First-principles data

YGaSe₂ (Pm) | PBEsol | harmonic average of the effective mass of holes over crystal directions: 0.106 m_0
Cd2Zn4SOTe4 (C2) | r²SCAN | harmonic average of the effective mass of holes over crystal directions: 0.205 m_0 | highest Γ-point phonon frequency of the simulation cell: 368.1 cm-1 | excess enthalpy over a mechanical mixture of Imm2 CdZn₂STe₂ and Imm2 CdZn₂OTe₂: -2.819 meV/atom